rev-vdW-DF2 predicts that P substituting for As in In3AlAsSb3 [P3m1, no. 156] (on 1 of 4 sublattice sites) has a density of states within about 0.4 eV of the Fermi energy of 0.072 states/eV per atom.

GGA-PBEsol predicts that a (001)-oriented surface of GdScSb [P4/nmm, no. 129] (8.2 Å slab) has a WF of 2.50 eV.

HSE predicts that the (11-20) surface of VWTaC3 [P3m1] (6.1 Å film) (remark: doubtful: it includes the strain energy of another functional's geometry) has a surface energy σ of 2.90 J m-2.

SG4 gives a neutral Hf vacancy in HfTiN [P3m1, no. 156] (27-site supercell, all Δμ = 0 relative to the elemental phases) (remark: doubtful: it includes the strain energy of another functional's geometry) a formation energy E_f of 3.88 eV.

vdW-DF gives the (100) surface of CaCoSb2 [P4/nmm] (8.5 Å film) a total magnetic moment per atom of 0.14 μ_B/atom.

r2SCAN+SOC gives a (110)-oriented surface of TaV5W4 [P4/mmm, no. 123] (8.7 Å slab) (remark: doubtful: it includes the strain energy of another functional's geometry) a surface energy σ of 2.98 J m-2.

N12 predicts that InAl3As2Sb2 [Cm, no. 8] has a harmonic average of the effective mass of holes over crystal directions of 0.180 m0, a G_Hill of 31.43 GPa, an E_VRH of 79.88 GPa, a Poisson's ratio from the Hill-averaged bulk and shear moduli of 0.271, an empirical-model Hv of 4.746 GPa and a longitudinal acoustic velocity (polycrystalline average) of 4.670 km s⁻¹.

GGA-PBEsol gives Ta5Mo4Ni [P4/mmm, no. 123] (remark: without LO-TO splitting) a highest optical phonon frequency at Γ of 244 cm-1.

EV93 predicts that a (311)-oriented surface of gamma′-TiCo3 (6.4 Å slab) (remark: doubtful) has a WF of 3.60 eV.

GGA-PBEsol predicts that SrScAs [P4/nmm, no. 129] has an average volume per atom of 28.0 Å3/atom.

rev-vdW-DF2 predicts that a neutral Te-on-Se antisite (next to 3 Zr) in ZrTiSe2Te2 [P3m1] (24-atom cell) has a density of states within about 0.4 eV of the Fermi energy of 0.449 states/eV per atom.

BEEF-vdW gives a (100)-oriented surface of Cu3In [I4/mmm, no. 139] (5.7 Å slab) a WF of 4.57 eV.

PET-OMAD-S+D3(BJ) (machine-learned potential) gives a (010)-oriented surface of Be2CdSe3 [Fdd2, no. 43] (17.4 Å slab) a surface energy σ of 0.72 J m-2.

PBEsol+DMFT gives LaRuFeP2 [I-4m2] a largest long-lived d-shell local moment in the paramagnetic state of 0.218 μB and a max. d-shell μ_inst of 1.703 μB.

DFT-LDA gives a (001)-oriented surface of Hf2NbC3 [I4/mmm, no. 139] (20.4 Å slab) a WF of 3.90 eV.

GGA-PBEsol predicts that a (100)-oriented surface of Ca5S4Se [C2/m, no. 12] (11.6 Å slab) has a surface energy σ of 1.34 J m-2.

DFT-LDA gives Ca2LaYIr2Zn2 [C2] a density of states within about 0.4 eV of the Fermi energy of 0.644 states/eV per atom.

BLYP gives RhNiCu2 [C2/m, no. 12] (remark: doubtful: it includes the strain energy of another functional's geometry) a formation energy from the elements of 0.11 eV per atom.

HSE predicts that Ti substituting for Y in YRuCu [C2/m, no. 12] (on 1 of 12 sublattice sites) has a density of states within about 0.4 eV of the Fermi energy of 0.460 states/eV per atom.

GGA-PBEsol predicts that Pb substituting for In (4-fold site) in CaIn5O8 [F-43m, no. 216] (on 1 of 20 sublattice sites) (remark: doubtful) has a ΔE_sub of 0.11 eV.

HISS predicts that a (110)-oriented surface of Ir3Ni [P4/mmm, no. 123] (5.7 Å slab) has a WF of 5.37 eV.

HSE gives Ba6Sr8Ni [R-3, no. 148] a computed VBM–CBM gap of 0.00 eV.

r²SCAN gives Cs2MgCl4 [I4/mmm, no. 139] a formation energy from the elements of -2.26 eV per atom.

r²SCAN gives Cl substituting for O (site 2 of 3) in BaCaHf2O6 [Imm2, no. 44] (on 1 of 18 sublattice sites) a computed widest band gap in the vicinity of the Fermi level of 4.460 eV and a computed energy gap between occupied and unoccupied states of 0.000 eV.

GGA-PBEsol gives Mo substituting for vanadium in Cd2InVAs4 [I-4, no. 82] (on 1 of 4 sublattice sites) a density of states within about 0.4 eV of the Fermi energy of 0.295 states/eV per atom.

DFT-LDA predicts that a (100)-oriented surface of CdHgSSe [Pmn21, no. 31] (8.5 Å slab) (remark: doubtful: it includes the strain energy of another functional's geometry) has a surface energy σ of 0.33 J m-2.

HSEsol predicts that a neutral Ga-on-As antisite (site 4 of 4) in Ga3AlAs4 [P21] (64-atom cell) has a computed widest band gap in the vicinity of the Fermi level of 0.266 eV and a computed energy gap between occupied and unoccupied states of 0.266 eV. Experiment gives Ga0.75Al0.25As (alloy, F-43m) a band gap of 1.81 eV (film, 300 K, direct, reflectivity).

BEEF-vdW predicts that the (11-20) surface of CdHgZn3Te5 [R3m] (8.8 Å film) has an E_vac − E_CBM of 4.09 eV.

BEEF-vdW predicts that the (11-20) surface of CaAuAs [P-6m2] (10.8 Å film) (remark: doubtful: it includes the strain energy of another functional's geometry) has a surface energy σ of 0.69 J m-2.

GGA-PBEsol predicts that a (110)-oriented surface of TaW2Mo [P4mm, no. 99] (4.5 Å slab) has a WF of 4.60 eV.

GGA-PBEsol predicts that a film with its surfaces parallel to the (10-10) planes of K2AlF6 (slab thickness of about 10 Å, indexed in the ordered cell, K atoms nearest the surface replaced with Na) has a computed VBM–CBM gap of 0.00 eV.

HSE12 predicts that Ca2PF [Pmmn, no. 59] has a computed smallest valence-to-conduction band gap at the same k-point of 2.209 eV.